Computed values

Calculations on the initial uptake of trichloro(cyclopentadienyl)hafnium after the inhibitor bis(dimethylamino)dimethylsilane (100 Pa; a full layer wherever it stays) on pair of bare W(110) and, as its reference, amorphous SiO2 with 4.1 OH/nm² (precursor at 10 Pa) with transition-state theory on optB88-vdW//r2SCAN+rVV10 (no better than guessing on published processes) (remark: r2SCAN+rVV10 missed its lab check on sticking probabilities; first steps on ideal surfaces, not a film's selectivity; one patch of a glass that a learned potential made; the slab has a lower form; this approach missed its lab check on selectivity; uptake on SiO2 may be too high; uptake on W(110) may be too high) yield an orders of magnitude by which uptake on W(110) is faster than on SiO2 at 250 °C of -6.2 and an orders of magnitude by which uptake on W(110) is faster than on SiO2 at 350 °C of -5.1.